Simulation summary

An O atom (bonded to 2 In and 1 Ga; 3.11 Å from the defect) at interstitial H (charge -1; as a hydroxyl; nearest metals Zn at 2.4 Å, In at 2.7 Å, In at 3.1 Å, Ga at 3.1 Å and Ga at 3.2 Å) in amorphous indium gallium zinc oxide with an atomic ratio of In:Ga:Zn = 4:1:1 was studied in DFT (r2SCAN) (remark: not checked against measurements; a learned potential made the glass; it may ionize in a larger cell; metals trap two of the electrons, and in HSE06 such forms are almost never as stable as charge +1; includes a lasting rearrangement of the glass; without the cell's charged background, about 0.2 eV higher per unit of positive charge; with the core hole its sign may differ), where its initial-state chemical shift of the O 1s binding energy from its mean in the defect-free film equals 0.25 eV and its defect-induced initial-state shift in the O 1s binding energy of the same atom equals 0.04 eV.